Relaxed structures from a DFT study of the solute Au on the (111) surface of Cu (Fm-3m); unreconstructed, with the A step (close-packed, with a square microfacet), on the vicinal (557) surface with terraces 12.4 Å wide, one Au per 7.6 Å of step

They can include metastable forms, forms that only their symmetry keeps from distorting, and reference structures, such as a clean host or a free molecule. Many lattices were held, and may come from another functional.

A slab (1 Au and 83 Cu atoms), relaxed in PBEsol with the first 42 atoms held:
84
Lattice="7.5721 0 0 3.786 12.5568 0 0 0 23.7" pbc="T T F"
Cu 3.155 8.561 5.507
Cu 5.679 8.561 5.507
Cu 8.203 8.561 5.507
Cu 4.417 10.718 5.866
Cu 6.941 10.718 5.866
Cu 9.465 10.718 5.866
Cu 1.893 0.317 6.224
Cu 4.417 0.317 6.224
Cu 6.941 0.317 6.224
Cu 3.155 2.473 6.583
Cu 5.679 2.473 6.583
Cu 8.203 2.473 6.583
Cu 1.893 4.63 6.942
Cu 4.417 4.63 6.942
Cu 6.941 4.63 6.942
Cu 3.155 6.786 7.301
Cu 5.679 6.786 7.301
Cu 8.203 6.786 7.301
Cu 4.417 8.942 7.659
Cu 6.941 8.942 7.659
Cu 9.465 8.942 7.659
Cu 5.679 11.098 8.018
Cu 8.203 11.098 8.018
Cu 10.727 11.098 8.018
Cu 0.631 0.698 8.377
Cu 3.155 0.698 8.377
Cu 5.679 0.698 8.377
Cu 1.893 2.854 8.736
Cu 4.417 2.854 8.736
Cu 6.941 2.854 8.736
Cu 3.155 5.01 9.094
Cu 5.679 5.01 9.094
Cu 8.203 5.01 9.094
Cu 4.417 7.166 9.453
Cu 6.941 7.166 9.453
Cu 9.465 7.166 9.453
Cu 3.155 9.322 9.812
Cu 5.679 9.322 9.812
Cu 8.203 9.322 9.812
Cu 4.417 11.479 10.171
Cu 6.941 11.479 10.171
Cu 9.465 11.479 10.171
Cu 1.894 1.076 10.508
Cu 4.416 1.076 10.508
Cu 6.941 1.077 10.508
Cu 3.155 3.235 10.863
Cu 5.679 3.234 10.863
Cu 8.203 3.234 10.863
Cu 1.893 5.398 11.235
Cu 4.417 5.398 11.235
Cu 6.941 5.397 11.232
Cu 3.155 7.539 11.607
Cu 5.679 7.537 11.603
Cu 8.203 7.537 11.603
Cu 4.426 9.696 11.948
Cu 9.456 9.696 11.948
Cu 6.941 9.702 11.953
Cu 5.68 11.864 12.306
Cu 8.202 11.864 12.306
Cu 10.727 11.876 12.302
Cu 0.633 1.469 12.644
Cu 3.155 1.469 12.642
Cu 5.677 1.469 12.644
Cu 1.893 3.649 12.984
Cu 4.417 3.649 12.984
Cu 6.941 3.646 12.983
Cu 3.155 5.797 13.421
Cu 5.685 5.796 13.421
Cu 8.198 5.796 13.421
Cu 4.443 7.905 13.743
Cu 6.941 7.942 13.729
Cu 9.439 7.905 13.743
Cu 5.718 10.093 14.105
Cu 8.164 10.093 14.105
Au 3.155 10.064 14.273
Cu 6.941 12.249 14.43
Cu 4.442 12.278 14.452
Cu 9.44 12.278 14.452
Cu 1.897 1.823 14.771
Cu 4.413 1.823 14.771
Cu 6.941 1.821 14.769
Cu 3.155 3.924 15.046
Cu 5.68 3.921 15.045
Cu 8.203 3.921 15.045

A slab (1 Au and 83 Cu atoms), relaxed in PBEsol with the first 42 atoms held:
84
Lattice="7.5721 0 0 3.786 12.5568 0 0 0 23.7" pbc="T T F"
Cu 3.155 8.561 5.507
Cu 5.679 8.561 5.507
Cu 8.203 8.561 5.507
Cu 4.417 10.718 5.866
Cu 6.941 10.718 5.866
Cu 9.465 10.718 5.866
Cu 1.893 0.317 6.224
Cu 4.417 0.317 6.224
Cu 6.941 0.317 6.224
Cu 3.155 2.473 6.583
Cu 5.679 2.473 6.583
Cu 8.203 2.473 6.583
Cu 1.893 4.63 6.942
Cu 4.417 4.63 6.942
Cu 6.941 4.63 6.942
Cu 3.155 6.786 7.301
Cu 5.679 6.786 7.301
Cu 8.203 6.786 7.301
Cu 4.417 8.942 7.659
Cu 6.941 8.942 7.659
Cu 9.465 8.942 7.659
Cu 5.679 11.098 8.018
Cu 8.203 11.098 8.018
Cu 10.727 11.098 8.018
Cu 0.631 0.698 8.377
Cu 3.155 0.698 8.377
Cu 5.679 0.698 8.377
Cu 1.893 2.854 8.736
Cu 4.417 2.854 8.736
Cu 6.941 2.854 8.736
Cu 3.155 5.01 9.094
Cu 5.679 5.01 9.094
Cu 8.203 5.01 9.094
Cu 4.417 7.166 9.453
Cu 6.941 7.166 9.453
Cu 9.465 7.166 9.453
Cu 3.155 9.322 9.812
Cu 5.679 9.322 9.812
Cu 8.203 9.322 9.812
Cu 4.417 11.479 10.171
Cu 6.941 11.479 10.171
Cu 9.465 11.479 10.171
Cu 1.893 1.077 10.507
Cu 4.417 1.077 10.505
Cu 6.941 1.077 10.507
Cu 3.155 3.236 10.863
Cu 5.679 3.236 10.863
Cu 8.203 3.235 10.865
Cu 1.899 5.398 11.238
Cu 4.417 5.405 11.236
Cu 6.935 5.398 11.238
Cu 3.156 7.551 11.607
Cu 5.678 7.551 11.607
Cu 8.203 7.56 11.605
Cu 4.417 9.714 11.95
Cu 6.939 9.716 11.949
Cu 9.467 9.716 11.949
Cu 5.678 11.872 12.3
Cu 8.203 11.868 12.297
Cu 10.728 11.872 12.3
Cu 0.631 1.462 12.646
Cu 3.159 1.463 12.64
Cu 5.675 1.463 12.64
Cu 1.904 3.612 12.993
Cu 4.417 3.649 12.985
Cu 6.93 3.612 12.993
Cu 3.201 5.824 13.438
Cu 5.633 5.824 13.438
Au 8.203 5.825 13.629
Cu 4.417 7.99 13.735
Cu 6.911 8.023 13.756
Cu 9.495 8.023 13.756
Cu 3.159 10.12 14.087
Cu 5.675 10.12 14.087
Cu 8.203 10.116 14.085
Cu 4.417 12.225 14.431
Cu 6.946 12.226 14.428
Cu 9.46 12.226 14.428
Cu 1.905 1.759 14.778
Cu 4.417 1.794 14.767
Cu 6.929 1.759 14.778
Cu 3.154 3.893 15.048
Cu 5.68 3.893 15.048
Cu 8.203 3.78 15.122

A slab (1 Au and 83 Cu atoms), relaxed in PBEsol with the first 42 atoms held:
84
Lattice="7.5721 0 0 3.786 12.5568 0 0 0 23.7" pbc="T T F"
Cu 3.155 8.561 5.507
Cu 5.679 8.561 5.507
Cu 8.203 8.561 5.507
Cu 4.417 10.718 5.866
Cu 6.941 10.718 5.866
Cu 9.465 10.718 5.866
Cu 1.893 0.317 6.224
Cu 4.417 0.317 6.224
Cu 6.941 0.317 6.224
Cu 3.155 2.473 6.583
Cu 5.679 2.473 6.583
Cu 8.203 2.473 6.583
Cu 1.893 4.63 6.942
Cu 4.417 4.63 6.942
Cu 6.941 4.63 6.942
Cu 3.155 6.786 7.301
Cu 5.679 6.786 7.301
Cu 8.203 6.786 7.301
Cu 4.417 8.942 7.659
Cu 6.941 8.942 7.659
Cu 9.465 8.942 7.659
Cu 5.679 11.098 8.018
Cu 8.203 11.098 8.018
Cu 10.727 11.098 8.018
Cu 0.631 0.698 8.377
Cu 3.155 0.698 8.377
Cu 5.679 0.698 8.377
Cu 1.893 2.854 8.736
Cu 4.417 2.854 8.736
Cu 6.941 2.854 8.736
Cu 3.155 5.01 9.094
Cu 5.679 5.01 9.094
Cu 8.203 5.01 9.094
Cu 4.417 7.166 9.453
Cu 6.941 7.166 9.453
Cu 9.465 7.166 9.453
Cu 3.155 9.322 9.812
Cu 5.679 9.322 9.812
Cu 8.203 9.322 9.812
Cu 4.417 11.479 10.171
Cu 6.941 11.479 10.171
Cu 9.465 11.479 10.171
Cu 1.893 1.076 10.506
Cu 4.417 1.079 10.509
Cu 6.941 1.076 10.506
Cu 3.155 3.239 10.861
Cu 5.679 3.239 10.861
Cu 8.203 3.238 10.864
Cu 1.894 5.405 11.239
Cu 4.417 5.405 11.236
Cu 6.94 5.405 11.239
Cu 3.155 7.546 11.607
Cu 5.679 7.546 11.607
Cu 8.203 7.55 11.603
Cu 4.417 9.707 11.951
Cu 6.941 9.707 11.95
Cu 9.465 9.707 11.95
Cu 5.68 11.865 12.3
Cu 8.203 11.865 12.299
Cu 10.726 11.865 12.3
Cu 0.631 1.464 12.64
Cu 3.153 1.469 12.641
Cu 5.681 1.469 12.641
Cu 1.903 3.649 12.979
Cu 6.932 3.649 12.979
Cu 4.417 3.651 12.983
Cu 3.161 5.816 13.43
Cu 5.673 5.816 13.43
Cu 8.203 5.844 13.409
Cu 4.417 7.963 13.735
Cu 6.938 7.967 13.735
Cu 9.468 7.967 13.735
Cu 3.155 10.094 14.083
Cu 5.679 10.094 14.083
Cu 8.203 10.095 14.082
Cu 4.417 12.219 14.422
Cu 6.942 12.219 14.424
Cu 9.464 12.219 14.424
Cu 1.908 1.771 14.773
Cu 4.417 1.785 14.76
Cu 6.926 1.771 14.773
Cu 3.194 3.908 15.061
Cu 5.64 3.908 15.061
Au 8.203 3.988 15.223

A slab (1 Au and 84 Cu atoms), relaxed in PBEsol with the first 42 atoms held:
85
Lattice="7.5721 0 0 3.786 12.5568 0 0 0 23.7" pbc="T T F"
Cu 3.155 8.561 5.507
Cu 5.679 8.561 5.507
Cu 8.203 8.561 5.507
Cu 4.417 10.718 5.866
Cu 6.941 10.718 5.866
Cu 9.465 10.718 5.866
Cu 1.893 0.317 6.224
Cu 4.417 0.317 6.224
Cu 6.941 0.317 6.224
Cu 3.155 2.473 6.583
Cu 5.679 2.473 6.583
Cu 8.203 2.473 6.583
Cu 1.893 4.63 6.942
Cu 4.417 4.63 6.942
Cu 6.941 4.63 6.942
Cu 3.155 6.786 7.301
Cu 5.679 6.786 7.301
Cu 8.203 6.786 7.301
Cu 4.417 8.942 7.659
Cu 6.941 8.942 7.659
Cu 9.465 8.942 7.659
Cu 5.679 11.098 8.018
Cu 8.203 11.098 8.018
Cu 10.727 11.098 8.018
Cu 0.631 0.698 8.377
Cu 3.155 0.698 8.377
Cu 5.679 0.698 8.377
Cu 1.893 2.854 8.736
Cu 4.417 2.854 8.736
Cu 6.941 2.854 8.736
Cu 3.155 5.01 9.094
Cu 5.679 5.01 9.094
Cu 8.203 5.01 9.094
Cu 4.417 7.166 9.453
Cu 6.941 7.166 9.453
Cu 9.465 7.166 9.453
Cu 3.155 9.322 9.812
Cu 5.679 9.322 9.812
Cu 8.203 9.322 9.812
Cu 4.417 11.479 10.171
Cu 6.941 11.479 10.171
Cu 9.465 11.479 10.171
Cu 1.892 1.078 10.509
Cu 4.418 1.078 10.509
Cu 6.941 1.079 10.509
Cu 3.155 3.236 10.863
Cu 5.678 3.237 10.862
Cu 8.204 3.237 10.862
Cu 1.892 5.402 11.238
Cu 4.418 5.402 11.238
Cu 6.941 5.402 11.242
Cu 3.155 7.546 11.617
Cu 5.681 7.554 11.604
Cu 8.201 7.554 11.604
Cu 4.417 9.704 11.957
Cu 6.941 9.701 11.961
Cu 9.465 9.704 11.957
Cu 5.679 11.864 12.301
Cu 8.203 11.864 12.301
Cu 10.727 11.865 12.3
Cu 0.632 1.465 12.643
Cu 3.155 1.465 12.64
Cu 5.678 1.465 12.643
Cu 1.889 3.64 12.99
Cu 4.421 3.64 12.99
Cu 6.941 3.628 12.983
Cu 3.155 5.807 13.422
Cu 5.634 5.812 13.388
Cu 8.248 5.812 13.388
Cu 4.414 7.969 13.751
Cu 6.941 7.983 13.772
Cu 9.468 7.969 13.751
Cu 3.155 10.106 14.088
Cu 5.678 10.11 14.09
Cu 8.204 10.11 14.09
Cu 4.417 12.236 14.427
Cu 6.941 12.242 14.427
Cu 9.465 12.236 14.427
Cu 1.885 1.812 14.763
Cu 4.425 1.812 14.763
Cu 6.941 1.812 14.759
Cu 3.155 3.905 15.045
Cu 5.665 3.927 15.098
Cu 8.217 3.927 15.098
Au 6.941 6.112 15.549

A slab (1 Au and 84 Cu atoms), relaxed in PBEsol with the first 42 atoms held:
85
Lattice="7.5721 0 0 3.786 12.5568 0 0 0 23.7" pbc="T T F"
Cu 3.155 8.561 5.507
Cu 5.679 8.561 5.507
Cu 8.203 8.561 5.507
Cu 4.417 10.718 5.866
Cu 6.941 10.718 5.866
Cu 9.465 10.718 5.866
Cu 1.893 0.317 6.224
Cu 4.417 0.317 6.224
Cu 6.941 0.317 6.224
Cu 3.155 2.473 6.583
Cu 5.679 2.473 6.583
Cu 8.203 2.473 6.583
Cu 1.893 4.63 6.942
Cu 4.417 4.63 6.942
Cu 6.941 4.63 6.942
Cu 3.155 6.786 7.301
Cu 5.679 6.786 7.301
Cu 8.203 6.786 7.301
Cu 4.417 8.942 7.659
Cu 6.941 8.942 7.659
Cu 9.465 8.942 7.659
Cu 5.679 11.098 8.018
Cu 8.203 11.098 8.018
Cu 10.727 11.098 8.018
Cu 0.631 0.698 8.377
Cu 3.155 0.698 8.377
Cu 5.679 0.698 8.377
Cu 1.893 2.854 8.736
Cu 4.417 2.854 8.736
Cu 6.941 2.854 8.736
Cu 3.155 5.01 9.094
Cu 5.679 5.01 9.094
Cu 8.203 5.01 9.094
Cu 4.417 7.166 9.453
Cu 6.941 7.166 9.453
Cu 9.465 7.166 9.453
Cu 3.155 9.322 9.812
Cu 5.679 9.322 9.812
Cu 8.203 9.322 9.812
Cu 4.417 11.479 10.171
Cu 6.941 11.479 10.171
Cu 9.465 11.479 10.171
Cu 1.893 1.077 10.506
Cu 4.417 1.071 10.516
Cu 6.941 1.077 10.506
Cu 3.155 3.234 10.865
Cu 5.679 3.234 10.865
Cu 8.203 3.233 10.867
Cu 1.895 5.402 11.236
Cu 4.417 5.4 11.236
Cu 6.939 5.402 11.236
Cu 3.159 7.546 11.614
Cu 5.675 7.546 11.614
Cu 8.203 7.54 11.6
Cu 4.417 9.706 11.947
Cu 6.935 9.704 11.951
Cu 9.471 9.704 11.951
Cu 5.678 11.864 12.3
Cu 8.203 11.859 12.321
Cu 10.728 11.864 12.3
Cu 0.631 1.459 12.648
Cu 3.153 1.46 12.65
Cu 5.681 1.46 12.65
Cu 4.417 3.647 12.985
Cu 1.893 3.65 12.984
Cu 6.941 3.65 12.984
Cu 3.157 5.807 13.428
Cu 5.677 5.807 13.428
Cu 8.203 5.803 13.423
Cu 6.948 7.938 13.729
Cu 9.458 7.938 13.729
Cu 4.417 7.95 13.756
Cu 3.115 10.07 14.073
Cu 5.719 10.07 14.073
Cu 8.203 10.086 14.078
Cu 6.942 12.23 14.449
Cu 9.464 12.23 14.449
Cu 4.417 12.277 14.434
Cu 1.899 1.82 14.77
Cu 4.417 1.805 14.773
Cu 6.935 1.82 14.77
Cu 3.157 3.917 15.042
Cu 5.677 3.917 15.042
Cu 8.203 3.92 15.043
Au 4.417 10.473 16.159

A slab (1 Au and 84 Cu atoms), relaxed in PBEsol with the first 42 atoms held:
85
Lattice="7.5721 0 0 3.786 12.5568 0 0 0 23.7" pbc="T T F"
Cu 3.155 8.561 5.507
Cu 5.679 8.561 5.507
Cu 8.203 8.561 5.507
Cu 4.417 10.718 5.866
Cu 6.941 10.718 5.866
Cu 9.465 10.718 5.866
Cu 1.893 0.317 6.224
Cu 4.417 0.317 6.224
Cu 6.941 0.317 6.224
Cu 3.155 2.473 6.583
Cu 5.679 2.473 6.583
Cu 8.203 2.473 6.583
Cu 1.893 4.63 6.942
Cu 4.417 4.63 6.942
Cu 6.941 4.63 6.942
Cu 3.155 6.786 7.301
Cu 5.679 6.786 7.301
Cu 8.203 6.786 7.301
Cu 4.417 8.942 7.659
Cu 6.941 8.942 7.659
Cu 9.465 8.942 7.659
Cu 5.679 11.098 8.018
Cu 8.203 11.098 8.018
Cu 10.727 11.098 8.018
Cu 0.631 0.698 8.377
Cu 3.155 0.698 8.377
Cu 5.679 0.698 8.377
Cu 1.893 2.854 8.736
Cu 4.417 2.854 8.736
Cu 6.941 2.854 8.736
Cu 3.155 5.01 9.094
Cu 5.679 5.01 9.094
Cu 8.203 5.01 9.094
Cu 4.417 7.166 9.453
Cu 6.941 7.166 9.453
Cu 9.465 7.166 9.453
Cu 3.155 9.322 9.812
Cu 5.679 9.322 9.812
Cu 8.203 9.322 9.812
Cu 4.417 11.479 10.171
Cu 6.941 11.479 10.171
Cu 9.465 11.479 10.171
Cu 1.893 1.074 10.511
Cu 4.417 1.072 10.512
Cu 6.941 1.072 10.512
Cu 3.155 3.237 10.862
Cu 5.679 3.232 10.864
Cu 8.203 3.237 10.862
Cu 1.893 5.402 11.237
Cu 4.419 5.401 11.235
Cu 6.939 5.401 11.235
Cu 3.153 7.545 11.615
Cu 5.679 7.544 11.619
Cu 8.205 7.545 11.615
Cu 9.465 9.704 11.939
Cu 4.411 9.701 11.953
Cu 6.947 9.701 11.953
Cu 5.679 11.861 12.307
Cu 8.206 11.857 12.31
Cu 10.724 11.857 12.31
Cu 0.63 1.468 12.641
Cu 3.156 1.468 12.641
Cu 5.679 1.457 12.648
Cu 1.893 3.646 12.983
Cu 4.419 3.644 12.983
Cu 6.939 3.644 12.983
Cu 3.162 5.795 13.421
Cu 5.679 5.806 13.428
Cu 8.196 5.795 13.421
Cu 9.465 7.917 13.736
Cu 4.42 7.951 13.756
Cu 6.938 7.951 13.756
Cu 3.191 10.113 14.083
Cu 5.679 10.101 14.078
Cu 8.167 10.113 14.083
Cu 4.424 12.246 14.43
Cu 6.934 12.246 14.43
Cu 9.465 12.227 14.455
Cu 1.893 1.807 14.767
Cu 4.418 1.801 14.77
Cu 6.94 1.801 14.77
Cu 3.157 3.906 15.04
Cu 5.679 3.908 15.041
Cu 8.201 3.906 15.04
Au 9.465 9.092 15.95
